1. monoclinic ZrO2 (P2_1/c), pair made of C incorporated on the O sublattice and Si incorporated on the Zr sublattice, charge +1, spin 1/2, on the O site with 4 Zr at a mean 2.21 Å, about C1 symmetry, nucleus: Zr with 7 O at 2.02 to 2.31 Å, 3.21 Å from the atom with the most spin: r2SCAN on HSE06 geometries (remark: this charge is never the stable one; the isotropic part lacks core polarization; in a test radical the isotropic part was over 25% off the all-electron value) ⁹¹Zr dipolar hyperfine term T (A∥ = a_iso + 2T) -1.27 MHz
2. HfZrO4 (Pc), pair made of Al incorporated on the Hf sublattice and Ti incorporated on the Hf sublattice, polar orthorhombic phase, Hf and Zr in alternate (001) planes, charge -2, spin 1/2, about C1 symmetry, nucleus: Zr with 7 O at 2.05 to 2.24 Å, 3.39 Å from the atom with the most spin: DD-PBE0 on HSE06 geometries (remark: hardly checked against measurements for such a metal; the isotropic part lacks core polarization) ⁹¹Zr dipolar hyperfine term T (A∥ = a_iso + 2T) 0.34 MHz